First-principles data

PET-OMAD-S (machine-learned potential) predicts that InCdPS [R3m, #160] has a K0 of 60 GPa.
OFR2 gives Ga₂InSc₆S₃ [C2/m, #12] a N(E) within ~0.4 eV of EF of 0.436 states/eV per atom and a mixing energy relative to Sc₂InS and Sc₂GaS in the R3̄m structure of 20.58 meV per atom.
r²SCAN+D3(BJ) gives Sr₂As₂O₂Te₂Se [C2/m, #12] a harmonic mean of the directional hole effective masses of 0.258 m₀.
LDA gives Sc₂SbAsO₆ [R3m, #160] ((101̄0) biaxial strain, ε = -1.6%) a mean atomic volume of 13.7 A^3/atom.